Simulation summary

Ti$_{2}$In$_{3}$ in P4/m, tetragonal
functional: DFT (r2SCAN)
E$_{f}$: -0.2 eV per atom

C$_{10}$H$_{24}$CoN$_{2}$O$_{16}$S$_{2}$ in P$\bar{1}$, triclinic
functional: r2SCAN+U+rVV10
E$_{f}$: -0.8 eV per atom